Simulation summary

bare Ru(0001), tricarbonyl(trimethylenemethane)ruthenium adsorbed on a full inhibitor layer of trichloro(propyl)silane (bound by Si(nPr)Cl3 → SiC3H7Cl* + 2 Cl*; 1.3 per nm²), less one molecule per cell,, 1.57 nm² cell | r2SCAN+rVV10 | closest Ru···Ru contact between the adsorbed molecule and the surface: 2.66 Å | nearest-neighbor distance from the molecule's C to surface Ru: 1.97 Å | vertical distance of the precursor's Ru above the undisturbed layer's highest heavy atom: -1.2 Å | total Bader charge of the adsorbed molecule: -1.07 e